First-principles data

9R-caesium nickel fluoride, (10-11)-oriented surface, Cs termination above F, from the bulk band edges by r2SCAN+U -> electron affinity χ 1.5 eV